SevenNet-l3i5 (machine-learned potential) predicts that the (100) facet of Au3V in P4/nmm, tetragonal (7.8 Å film) has a surface energy per unit area of 1.25 J/m2.
PET-OMAD-S (machine-learned potential) gives the (001) facet of Ca2PN3 in Cmce, orthorhombic (5.6 Å film) a surface energy per unit area of 1.21 J/m2.
MS0 gives the (010) facet of AuSrBa4 in P21/m, monoclinic (12.5 Å film) (remark: doubtful: it includes the strain energy of another functional's geometry) a surface energy per unit area of 0.34 J/m2.
PET-OMat-S (machine-learned potential) gives the (110) facet of AuUCsTe3 in Cmcm, orthorhombic (12.5 Å film) a surface energy per unit area of 0.29 J/m2.
PET-MAD-S 1.6 (machine-learned potential) gives the (100) surface of Zr4Ag3 in I4/mmm (6.7 Å film) a surface energy per unit area of 1.81 J/m2.
DFT (PBEsol) gives the (101) facet of SnIn2Ag2 in P4/mbm, tetragonal (7.6 Å film) a surface energy per unit area of 0.54 J/m2.
r2SCAN meta-GGA gives the (100) surface of USbTe in P4/nmm (8.5 Å film) (remark: doubtful: it includes the strain energy of another functional's geometry) a surface energy per unit area of 0.78 J/m2.
r2SCAN+rVV10 predicts that the (110) facet of PdPtMgGe in F-43m, cubic (6.6 Å film) (remark: doubtful: it includes the strain energy of another functional's geometry) has a surface energy per unit area of 1.11 J/m2.
PET-OMAD-S (machine-learned potential) gives the (110) facet of InCuRhZr in F-43m, cubic (4.5 Å film) a surface energy per unit area of 1.45 J/m2.
vdW-DF-C09 gives the (100) facet of Ni8Sb in I4/mmm, tetragonal (11.3 Å film) (remark: doubtful: it includes the strain energy of another functional's geometry) a surface energy per unit area of 2.90 J/m2.
r2SCAN+D3(BJ)-ATM predicts that the (11-20) facet of strontium monouranate (SrUO4) in R-3m, rhombohedral (3.9 Å film) has a surface energy per unit area of 0.84 J/m2.
EAM (force field) predicts that the (110) facet of TiZr2Mg in P4/mmm, tetragonal (6.4 Å film) has a surface energy per unit area of 1.41 J/m2.
SevenNet-l3i5 (machine-learned potential) predicts that the (100) facet of Ca2AsH in P4/nmm, tetragonal (8.7 Å film) has a surface energy per unit area of 0.46 J/m2.
r2SCAN+rVV10 predicts that the (10-10) facet of AlNi5 in P-62m, hexagonal (11.2 Å film) (remark: doubtful: it includes the strain energy of another functional's geometry) has a surface energy per unit area of 2.85 J/m2.
DFT (PBEsol) gives the (100) surface of RbAgHgTe2 in C2/m (6.9 Å film) a surface energy per unit area of 0.16 J/m2.
HSE06 hybrid DFT gives the (110) facet of Al3Ni2Pd in P4/mmm, tetragonal (4.1 Å film) (remark: doubtful: it includes the strain energy of another functional's geometry) a surface energy per unit area of 1.64 J/m2.
HISS gives the (11-20) surface of Nb4AlSiC2 in P-6m2 (7.8 Å film) (remark: doubtful: it includes the strain energy of another functional's geometry) a surface energy per unit area of 2.80 J/m2.
DFT (PBEsol) gives the (100) facet of Zn2Ir2B in P4/mbm, tetragonal (11.3 Å film) a surface energy per unit area of 2.61 J/m2.
r2SCAN+D3(BJ) predicts that the (10-11) surface of Ba2Ca7 in P-31m (10.1 Å film) (remark: doubtful: it includes the strain energy of another functional's geometry) has a surface energy per unit area of 0.53 J/m2.
HSE06 hybrid DFT gives the (001) facet of Cu8Cr in I4/mmm, tetragonal (7.3 Å film) (remark: doubtful: it includes the strain energy of another functional's geometry) a surface energy per unit area of 1.37 J/m2.
DFT (PBEsol) predicts that the (100) facet of Sn5AuP4 in I4/mmm, tetragonal (5.9 Å film) (remark: doubtful: the cells may differ in a second way, such as a distortion that only some of them made, so their differences needn't come from the stated change) has a surface energy per unit area of 0.74 J/m2.
r2SCAN meta-GGA predicts that the (001) surface of V4Pd5 in I4/mmm (5.5 Å film) has a surface energy per unit area of 2.00 J/m2.
HSE06 hybrid DFT gives the (010) facet of HgCu2GeS3Se in Cm, monoclinic (3.9 Å film) a surface energy per unit area of 0.38 J/m2.
DFT (PBEsol) gives the (11-20) surface of HgZn2S2Se in R3m (3.9 Å film) a surface energy per unit area of 0.22 J/m2.